Computed values

With r2SCAN+U, we obtain for K3PuBr6 [R-3] a magnetic moment of 0.50 μB per atom.

Calculations on RbBaNpO4 [I4mm] with r2SCAN+U yield a magnetic moment of 0.00 μB per atom.

Calculations on Ni3MnSe4 [P-43m] with r²SCAN yield a magnetic moment of 0.00 μB per atom.

Calculations on Ba2CuZnCr2F14 [C2/c] with r2SCAN+U yield a magnetic moment of 0.25 μB per atom.

Calculations on PdH2S4O14 [P21/c] with r2SCAN+rVV10 yield a magnetic moment of 0.10 μB per atom.

Calculations on SrRhF6 [R-3] with r²SCAN yield a magnetic moment of 0.12 μB per atom.

Calculations on Th2Fe2Si2C [C2/m] with r²SCAN yield a magnetic moment of 0.00 μB per atom.

With r2SCAN+U, we obtain for Ra2NiPuO6 [Fm-3m] a magnetic moment of 0.40 μB per atom.